With r2SCAN meta-GGA, we obtain for IrMnSi2Sr [I-4m2] (remark: metallic, and in good metals electrons carry most of the heat) a bulk modulus divided by modulus of rigidity of 1.23, a compressional wave velocity of 4.95 km s⁻¹, a shear wave velocity of 3.09 km s⁻¹, a mean sound speed of 3.40 km s⁻¹, a Debye temperature of 388 K and a κph,min of 0.91 W/(m·K).
With r2SCAN meta-GGA, we obtain for CaHfIrO6 [P-31c] a Curie-Weiss temperature θCW of -196 K.